First-principles data

orthorhombic V$_3$B$_4$ in Immm
functional: RPBE
remark: not checked against measurements
total EPC strength λ: 0.267
λ$_{tr}$ (∥ a): 0.267
λ$_{tr}$ along the b axis: 0.282
c-axis transport electron–phonon coupling constant: 0.285
logarithmically averaged phonon energy ħω_log: 41.3 meV

O site occupied by F in a stack of amorphous HfO$_2$ between two W(110) contacts with an extra 6.2 O per nm², 4-fold Hf-coordinated site in a-HfO$_2$, 9.5 Å from the electrode's outermost plane at interface 1, 8.8×10¹³ cm⁻²
functional: LAK
remark: one site in one model; the charge is unsure
defect charge state q at the Fermi level of the electrode: 1 e

gaseous MoCl5(NHtBu)⁻, doublet, in loosely held pieces, anion of: (tert-butylamido)pentachloromolybdenum
functional: ωB97X-D3(BJ)
zero-point vibrational energy (ZPVE): 3.841 eV

4H-SiC in P63mc, interstitial O next to interstitial O, 4H polytype, charge -2, atom: O with 1 C at 1.44 Å and 2 Si at 1.63 to 2.09 Å, part of the defect
functional: PBEsol ΔSCF on r2SCAN geometries
remark: such values missed their lab check
ΔE$_B$(O 1s) relative to O_C (q = +2): -2.78 eV

gas-phase dissociation AsH2(NEt2) → AsH2 + NEt2
functional: CCSD(T)//ωB97X-D3(BJ)
remark: not checked against measurements
BDE(0 K): 2.24 eV

amorphous In-Ga mixed oxide with a molar In-to-Ga ratio of 1:1, In atom (bonded to 5 O; 3.15 Å from the defect) at interstitial H (charge -1; as a hydroxyl; nearest metals Ga at 2.6 Å, In at 2.6 Å, In at 2.6 Å, In at 2.7 Å and In at 3.2 Å)
functional: LAK on r2SCAN geometries
remark: such values missed their lab check, which had only other elements; a learned potential made the glass; it may ionize in a larger cell; metals trap two of the electrons, and in HSE06 such forms are almost never as stable as charge +1
C_Q(¹¹⁵In): 315 MHz

CH$_3$CH$_2$CH$_3$_ads → CH$_3$CH$_2$CH$_2$_ads + H_ads on aluminum-terminated theta-phase CuAl$_2$(001)
functional: harmonic transition-state theory on optB88-vdW//rev-vdW-DF2
remark: the same calculation in rev-vdW-DF2 missed its lab check on barriers
log10 of the rate constant of the forward reaction in s⁻¹ at 200 °C: -2.3
log10 of the rate constant of the forward reaction in s⁻¹ at 300 °C: 0.2
log10 of the rate constant of the forward reaction in s⁻¹ at 400 °C: 1.9
log10 of the reverse reaction rate per site in s⁻¹ at unit coverages and 300 °C: 1.8
base-10 logarithm of the reactive sticking coefficient at 300 °C: -12.0

β-phase Ga$_2$O$_3$ (C2/m) at a doping level of 1.6×10²¹ cm⁻³ (S substituting for 2.78% of the O atoms), periodic array of neutral dopants, site beside 3 Ga (1 of them tetrahedral), at the undoped r2SCAN lattice, no spin-orbit coupling
functional: r2SCAN meta-GGA
remark: not checked against measurements
ratio of doped to pristine conduction band velocity where E$_F$ would lie with one electron per dopant, corrected for the array's zone folding: 1
conduction-band unfolding weight at the nominal Fermi energy for one electron per impurity: 96 %
fraction of conduction-band weight on sulfur at the level one electron per dopant would fill to: 1.7 %
CB weight on replaced host atom (undoped, at E$_F$ for n = N$_{dopant}$): 1.5 %

the Co adatom on Si-terminated fluorite CoSi2(311), ideal cut, lowest-energy termination
functional: r2SCAN meta-GGA
remark: this method missed its lab check on pure metals' adatoms; its lowest form is Si vacancy plus Si adatom plus Co adatom; a lower path may exist; this ideal face wouldn't be stable in equilibrium
energy barrier to migration at right angles to [0$\bar{1}$1]: 1.82 eV
diffusion activation energy Q = E$_f$ + E$_m$ across [0$\bar{1}$1], stoichiometric crystal at 300 °C: 2.31 eV
saddle-point energy for hopping across [0$\bar{1}$1], referenced to the unreconstructed defect: 1.77 eV

diamond cubic Si in Fd-3m, Ga on Si's site next to interstitial F, in its lowest form at each charge
functional: r2SCAN meta-GGA
lowest eigenvalue of the elastic dipole tensor in charge state 0 (positive for lattice expansion): 5.9 eV
intermediate eigenvalue of the elastic dipole tensor in charge state 0 (positive for lattice expansion): 6.3 eV
P$_1$ in the 0 charge state (elastic dipole principal values ordered P$_1$ ≥ P$_2$ ≥ P$_3$, positive for dilatation of the crystal): 17.4 eV

BaTiO$_3$ perovskite, coherently strained (001) film, biaxial ε$_∥$ = 0%, R3m symmetry
functional: r2SCAN+rVV10
remark: not checked against measurements
mean Ba–X distance (X = bonded atom): 2.829 Å
minimum Ba bond distance d$_{min}$: 2.769 Å
Ba-site ECoN: 11.9
largest deviation of Ba from its ideal lattice site: 0.10 Å
mean Ti–X distance (X = bonded atom): 1.952 Å
minimum Ti bond distance d$_{min}$: 1.878 Å

amorphous In-Ga-Zn oxide (In:Ga:Zn = 1:3:6), O atom (bonded to 2 Ga and 2 Zn; 3.34 Å from the defect) at an O vacancy holding one H (charge -1; as H on metal; the missing O was bonded to 1 Ga and 2 Zn; nearest metals Ga at 1.5 Å, Zn at 1.7 Å, Zn at 1.8 Å, Zn at 2.7 Å and Ga at 3.3 Å)
functional: HSE06 on r2SCAN geometries
remark: such values missed their lab check; a learned potential made the glass; metals trap two of the electrons, and in HSE06 such forms are almost never as stable as charge +1
nuclear quadrupole coupling constant C_Q of ¹⁷O: -3.26 MHz

Si(OH)$_2$-Si bond cleavage on model Si(100) (edge of a Si10 cage, H caps, etching species: HF, solvent: water), with 3 extra explicit water molecules and 1 M etchant, via an associative route
functional: PBE0-D3(BJ)/SMD//B3LYP-D4
remark: this method missed its lab check; the change with temperature is unreliable; the vibrations don't confirm a saddle
common logarithm of the transition-state theory (TST) rate per bond per second in 1 molar etchant at 80 °C: 2.2

loss of O⁺ from gas-phase IrO$_2$Cl$_2$⁺ leaving neutral IrOCl$_2$
functional: ωB97M-V//ωB97X-D3(BJ)
remark: not checked against measurements; unsure, as CCSD(T) disagrees
0 K dissociation energy: 6.61 eV

a-HfO$_2$ slab with 6.7 surface OH per nm², reaction HfCl4 → HfCl3* + Cl*, surface cell area 1.19 nm², p = 10 Pa
functional: transition-state theory on ωB97M-V//r2SCAN+rVV10
remark: r2SCAN+rVV10 missed its lab check on sticking probabilities; one patch of a glass that a learned potential made; the product can fall back, so it assumes a further step that takes 1 s
log10 of the site-normalised net rate (s⁻¹) at 150 °C, parallel reactions not considered: -1.5
log10 of the site-normalised net rate (s⁻¹) at 250 °C, parallel reactions not considered: -1.1
log10 of the site-normalised net rate (s⁻¹) at 350 °C, parallel reactions not considered: -0.9
log10 of the site-normalised net rate (s⁻¹) at 450 °C, parallel reactions not considered: -0.8

interfacial N interstitial in the coincidence cell of tetragonal MoSi$_2$(110) on Ta-terminated WC-type TaN(0001), one solute atom per 0.71 nm², with TaN strained 2.8% and 2.5% to fit a 4:9 surface-cell match at 0.1° rotation
functional: DFT (PBEsol)
remark: the same calculation in r2SCAN missed its lab check; an idealized interface, with no sites tried inside the TaN; the conductor would break within itself first
Rice-Wang strengthening energy per solute atom (positive = strengthening, negative = embrittling), solute remaining on the MoSi$_2$ surface: -0.01 eV

O-site N in amorphous In-Zn mixed oxide ([In]:[Zn] = 1:1), at an O site originally bonded to Zn at 1.96 Å, In at 2.09 Å, In at 2.14 Å, Zn at 2.22 Å, Fermi level at the conduction band minimum, against ½N2 and ½O2
functional: DD-PBE0
remark: a learned potential made the glass; not checked against measurements, and a related check on crystals missed; one site in one model
formation energy of the defect in the -1 charge state: 4.11 eV

heavily In-doped 4H-SiC (P6_3mc) with 2.08% substitution on the Si sublattice (1.0×10²¹ cm⁻³), charge-neutral periodic doping, hexagonal site bonded to 4 carbon atoms, cell fixed to the undoped r2SCAN lattice, dopant site symmetry 3m, no spin-orbit interaction
functional: TASK on r2SCAN geometries
remark: the same calculation in HSE06 missed its lab check; another form is close in energy, and other methods may prefer it; the mass is rough, as the band is strongly mixed
hole Drude effective mass: 1.38 m₀
plasma energy E$_p$ without background dielectric screening: 1.00 eV

single Nb atom on free-standing monolayer 1H-WSe$_2$ with a single W vacancy
functional: r2SCAN+rVV10
remark: not checked against measurements; a trap on the path costs more to leave; from below, a trap on the path costs more to leave; leaving the opening costs more
E$_b$(top→bottom) through the sheet, referenced to the landing site: 0.01 eV
permeation barrier through the sheet from the lower side, relative to the adsorption site where the atom lands: 0.01 eV

surface reaction H$_2$(ads) → 2 H(ads) on Ru(10$\bar{1}$5) with 2.4 preadsorbed EtCp ligands per nm², slab cell with a surface area of 1.69 nm²
functional: rev-vdW-DF2
remark: this method missed its lab check on clean surfaces' barriers; it may split as it lands
activation barrier relative to the adsorbed reactant: 0.05 eV

N on O's site in amorphous In-Zn oxide (In:Zn = 5:1), at an O site originally bonded to In at 2.06 Å, In at 2.13 Å, In at 2.24 Å
functional: HSE06 hybrid DFT
remark: a learned potential made the glass; not checked against measurements, and a related check on crystals missed; the RPA puts such levels lower in energy; one site in one model; includes a lasting rearrangement of the glass
transition level ε(+/−) measured down from the CBM: -0.18 eV

C–Y pair (neutral atoms, isolated), lowest electronic state found, head-on collision, vs. center-of-mass energy
functional: scalar-relativistic MP2
remark: not checked against measurements
distance of closest approach at 1 eV: 1.426 Å
distance of closest approach at 3 eV: 1.361 Å
distance of closest approach at 10 eV: 1.221 Å
distance of closest approach at 30 eV: 1.044 Å
distance of closest approach at 100 eV: 0.818 Å
distance of closest approach at 300 eV: 0.603 Å

P21/c Hf$_{0.5}$Zr$_{0.5}$O$_2$ with 18.8% of the cations replaced by Sn, zero external stress, random alloy modelled by one Hf$_{13}$Zr$_{13}$Sn$_6$O$_{64}$ SQS
functional: r2SCAN+rVV10
theoretical density: 7.808 g/cm³
effective polar-mode frequency: 332 cm^-1

orthorhombic NbNiP in Pnma, DFT-r2SCAN optimised structure, b$_0$ < a$_0$ < c$_0$
functional: r2SCAN + spin-orbit coupling + Boltzmann transport with a constant relaxation time
remark: the same calculation in r2SCAN missed its lab check on Hall coefficients for a constant mean free path; the mean Hall coefficient's sign depends on the scattering that is assumed
low-field ordinary Hall constant at 295 K for a field applied along the a direction (positive if hole-like): 4.15 ×10⁻¹⁰ m³/C
ordinary low-field Hall coefficient R$_H$ for B ∥ b at 295 K (negative for electrons): 8.96 ×10⁻¹⁰ m³/C
weak-field ordinary Hall constant at 295 K for a c-axis field (positive if hole-like): -35.0 ×10⁻¹⁰ m³/C
295 K ordinary Hall coeff. (low field, avg. over directions, − for electrons, + for holes): -7.29 ×10⁻¹⁰ m³/C

reaction SiH(OSiH$_3$)$_2$-SiH$_3$ + HF$_2$⁻ (Si-Si cleavage, aqueous, Si native oxide cluster model), with 3 extra explicit water molecules and 1 M etchant, via an associative route
functional: LC-ωPBE-D3(BJ)/SMD//B3LYP-D4
remark: this method missed its lab check; the change with temperature is unreliable; rough, as its top isn't a saddle
common logarithm of the transition-state theory (TST) rate per bond per second in 1 molar etchant at 80 °C: -0.5

Mo(acac)2/Mo(110), acac: acetylacetonate
functional: rev-vdW-DF2
minimum Mo-Mo bond length between adsorbate and surface: 2.55 Å
shortest interfacial C–Mo bond, adsorbate C to surface Mo: 2.27 Å
shortest interfacial H–Mo bond, adsorbate H to surface Mo: 2.08 Å
shortest interfacial O–Mo bond, adsorbate O to surface Mo: 2.14 Å
intra-adsorbate C–H bond length: 1.15 Å
d$_{max}$(C-C) within the adsorbate: 1.51 Å

gaseous TaOCl2, name: dichlorooxotantalum
functional: CCSD(T)//ωB97X-D3(BJ)
remark: not checked against measurements
vertical IE: 9.10 eV
adiabatic IP: 8.68 eV
vertical electron affinity: 1.92 eV
EA (adiabatic): 2.01 eV
VDE of the anion: 2.06 eV

dissociation of Ta(NH)Cl$_4$* into Ta(NH)Cl$_3$* and Cl* on N-terminated ε-TaN(10$\bar{1}$1)
functional: harmonic transition-state theory on optB88-vdW//rev-vdW-DF2
remark: the same calculation in rev-vdW-DF2 missed its lab check on barriers; the path may not begin at the reactant's pose
log10 of the reverse reaction rate per site in s⁻¹ at unit coverages and 300 °C: 1.0

Ni(tmeda)Cl2 adsorbed on Ni/Si-terminated NiSi(010) (axes b < a < c), tmeda: tetramethylethylenediamine
functional: r2SCAN+rVV10//rev-vdW-DF2
remark: the same calculation in rev-vdW-DF2 missed its lab check; may be bound too weakly, as this method favours another spin; some starts fell apart, so it may be short-lived
adsorption energy E$_{ads}$ (negative = bound): -2.58 eV
E$_f$ [Ni(s)/CH$_4$(g)/NH$_3$(g)/HCl(g)/H$_2$(g) references]: 2.49 eV

gaseous ZrH2F, name: fluorodihydridozirconium
functional: B2GP-PLYP-D3(BJ)//ωB97X-D3(BJ)
remark: not checked against measurements; a ground state's spin is unsure
EA (adiabatic): 0.67 eV
VDE of the anion: 0.78 eV

Y–Si co-doped polar o-phase ZrO$_2$ (Pca2_1) with Y on 12.5% and Si on 6.25% of cation sites, compensated by vacancies on 3.12% of O sites, zero external stress, random alloy modelled by one Zr$_{26}$Y$_4$Si$_2$O$_{62}$ SQS
functional: r2SCAN+rVV10
effective coordination of Y atoms: 6.8
average length of bonds to Y: 2.287 Å
effective coordination of Zr atoms: 6.3
average length of bonds to Zr: 2.132 Å
effective coordination of Si atoms: 4.3
average length of bonds to Si: 1.708 Å

monoclinic ZrO$_2$, beryllium at the zirconium position, charge -2, atom: O with 1 Be at 1.53 Å and 2 Zr at 2.07 to 2.13 Å, 1.5 Å from the defect
functional: HSE06 ΔSCF on r2SCAN geometries
remark: such values missed their lab check
O 1s binding energy shift with respect to the corresponding site in the pristine bulk: -0.19 eV
O 1s core-level binding energy shift relative to the average over O sites in the perfect crystal: -0.44 eV